Mn3TlRbTe4 (Pbam, #55) by r²SCAN+rVV10 -> G-modulus 11 GPa, tensile modulus 28 GPa
Be2GeN2 (Cmc21) by r²SCAN -> G-modulus 70 GPa, tensile modulus 181 GPa
Sc3CoGa2Al9 (P4/mmm) by r²SCAN -> G-modulus 77 GPa, tensile modulus 184 GPa
RhSrGeH (P4/mmm, #123) by r²SCAN -> G-modulus 43 GPa, tensile modulus 106 GPa
AlFeN2 (P-4m2, #115) by r²SCAN -> G-modulus 91 GPa, tensile modulus 236 GPa
Ag2MgGeTe4 (I-42m) by r²SCAN+rVV10 -> G-modulus 13 GPa, tensile modulus 36 GPa
SnSrBaS3 (P3m1, #156) by r²SCAN+rVV10 -> G-modulus 28 GPa, tensile modulus 72 GPa
YVO4 (I41/amd) by r²SCAN -> G-modulus 53 GPa, tensile modulus 141 GPa; vs experiment: Young's modulus 133 GPa
ZrHfO4 (Pmma, #51) by r²SCAN -> G-modulus 43 GPa, tensile modulus 121 GPa
ScSr2LiB4O10 (P2_1/c, #14) by r²SCAN -> G-modulus 43 GPa, tensile modulus 111 GPa
ScSbTe3 (Pnma) by r²SCAN+rVV10 -> G-modulus 15 GPa, tensile modulus 37 GPa
In2Si2O7 (P4_12_12, #92) by r²SCAN -> G-modulus 74 GPa, tensile modulus 196 GPa
π-ErBO3 by r²SCAN -> G-modulus 110 GPa, tensile modulus 276 GPa
Sc7Y6Te14 (R-3, #148) by r²SCAN -> G-modulus 30 GPa, tensile modulus 77 GPa
Be5CO5 (Cm, #8) by r²SCAN -> G-modulus 154 GPa, tensile modulus 364 GPa
Bi4Sr2BaKO12 (P1, #1) by r²SCAN -> G-modulus 57 GPa, tensile modulus 148 GPa